First-principles data

| crystal | symmetry | theory | remark | energy relative to the Pmm2 order with 46% unlike pairs [meV/atom] |
|---|---|---|---|---|
| Pb3SnSeTe2S | Fmm2 | r²SCAN50 | doubtful: it includes the strain energy of another functional's geometry | -19.97 |